| Formula | Case | Functional | Remark | Core-level C 1s binding energy (from the vacuum level of the adsorbate-free surface, calibrated to one measured line) [eV] |
|---|---|---|---|---|
| α-cristobalite SiO2(101) with 2.4 OSiMe3 and 2.4 OH per nm² | C atom (in a molecule with no bond to the surface; bonded to O and 2 C; one of 2 alike) of intact adsorbed acetylacetone (enol), coverage 0.61 per nm² | r2SCAN ΔSCF on r2SCAN+rVV10 geometries | its lab check passed, but had no case like this; one of several forms of this termination; at best metastable, as a reacted form is lower | 292.40 |